Simulation summary

Q: What does PBEsol give for Sc2BC2 [I4/mmm, #139]?
A: The ΔEf is -0.62 eV/atom.